DFT results

* tungsten(IV) sulfide (WS2), two-dimensional (2D) nanosheet, double layer, interlayer rotation 180°, S–S eclipsed across the interface: PBE+D3(BJ) calculated electronic band gap 1.66 eV
* MnWSi2 (Amm2): r2SCAN+rVV10 calculated electronic band gap 0.00 eV
* HfSnH4 (R-3m): DFT (r2SCAN) calculated electronic band gap 0.00 eV
* WRuIr2 (Pmm2): rSCAN calculated electronic band gap 0.00 eV